Computed values

| Crystal | Functional | Result |
|---|---|---|
| tetragonal HfO2(100)/trigonal SiO2(10-10) stack | r²SCAN+rVV10 | shortest distance across 1.64 Å |
| Au(110)/BaCu2Se2(101) stack | r²SCAN+rVV10 | shortest distance across 2.56 Å; interface dipole 0.529 eV |
| FePt(001)/rhombohedral BaTiO3(11-20) stack | r²SCAN+rVV10 | shortest distance across 1.92 Å; interface dipole 0.555 eV |
| Zr(10-10)/BeO(10-10) stack | r²SCAN+rVV10 | shortest distance across 2.27 Å; interface dipole 0.735 eV |
| Ti2AlN(0001)/MgO(100) stack | r²SCAN+rVV10 | shortest distance across 2.42 Å; interface dipole 2.75 eV |
| HfIr3(110)/Bi2MgO6(110) stack | r²SCAN+rVV10 | shortest distance across 1.99 Å; interface dipole -2.40 eV |
| P4/mmm CoPt(100) on P42/nmc ZrO2(100) | r²SCAN+rVV10 | shortest distance across 1.93 Å; interface dipole 1.09 eV |
| Y2C3(110)/PbTe(110) stack | r²SCAN+rVV10 | shortest distance across 2.54 Å; interface dipole -0.864 eV |
| VN(100)/InP(110) stack, coincidence cell 2 | r²SCAN+rVV10 | shortest distance across 2.58 Å; interface dipole -0.962 eV |
| I41md NbAs(001) on I-42m Ag2ZnSnS4(001) | r²SCAN+rVV10 | shortest distance across 2.44 Å; interface dipole -0.111 eV |
| MgO(100)/ZnAl2O4(100) stack | r²SCAN+rVV10 | shortest distance across 1.80 Å; interface dipole -0.712 eV |
| Fm-3m Al(100) on Pm-3m ScF3(100) | r²SCAN+rVV10 | shortest distance across 1.78 Å; interface dipole -0.275 eV |
| Zr(0001)/In2Si2O7(110) stack | r²SCAN+rVV10 | shortest distance across 2.17 Å; interface dipole 0.431 eV |
| Ti3InN(111)/MoSe2(0001) stack | r²SCAN+rVV10 | shortest distance across 2.55 Å; interface dipole -0.0364 eV |
| R-3m Bi4Se3(0001) on P21/c XeF3(10-1) | r²SCAN+rVV10 | shortest distance across 2.15 Å; interface dipole -0.825 eV |
| Sn(101)/HfSiO4(100) stack | r²SCAN+rVV10 | shortest distance across 2.27 Å; interface dipole -0.350 eV |
| Fm-3m ErSb(100) on P212121 As2O5(100) | r²SCAN+rVV10 | shortest distance across 2.08 Å; interface dipole -1.93 eV |
| RuAl(100)/Sb2Se3(100) stack | r²SCAN+rVV10 | shortest distance across 2.38 Å; interface dipole 0.137 eV |
| K(110)/GeAsSe(001) stack, coincidence cell 2 | r²SCAN+rVV10 | shortest distance across 3.15 Å; interface dipole -1.87 eV |
| Cu(110)/Ge4As2Te7(0001) stack | r²SCAN+rVV10 | shortest distance across 2.56 Å; interface dipole 0.184 eV |
| NbRu(101)/BiAlO3(11-20) stack | r²SCAN+rVV10 | shortest distance across 2.03 Å; interface dipole -0.292 eV |
| P-3m1 Ta2C(0001) on Imma Zn2SnO4(101) [spinel (111)] | r²SCAN+rVV10 | shortest distance across 2.15 Å; interface dipole 0.999 eV |
| CuAl(11-2)/RbNdS2(10-14) stack | r²SCAN+rVV10 | shortest distance across 2.27 Å; interface dipole 1.50 eV |
| Ta2N(10-10)/CaCN2(01-12) stack | r²SCAN+rVV10 | shortest distance across 2.14 Å; interface dipole 1.81 eV |